According to r²SCAN, CrCoNi6 (Amm2, no. 38) has a volume scaling exponent of the magnetic moment of 1.38 and a bulk modulus of 198 GPa.
At the r2SCAN shifted to the HSE06 gap level, Ag2HfF6 (P21/c, no. 14) shows a refractive index n (λ → ∞) of 1.53, an optical dielectric constant of 2.35, a 589 nm refractive index of 1.55, an optical anisotropy Δn in the long-wavelength limit of 0.013, a birefringence Δn at 589 nm of 0.014 and a Vd of 63.
According to r²SCAN, Nb2Si2O8(SO4) (Cc) has a stiffness matrix element C44 of 43.9 GPa, a stiffness matrix element C55 of 46.4 GPa, a stiffness matrix element C66 of 52.3 GPa, a stiffness matrix element C15 of -3.2 GPa, a stiffness matrix element C25 of -14.9 GPa and a stiffness matrix element C35 of -10.0 GPa.
According to r2SCAN+rVV10, K3Bi3PuS8 (R-3m, no. 166) has a mh* (ab plane) of 3.4 m_0 and a c-axis hole effective mass of 14 m_0.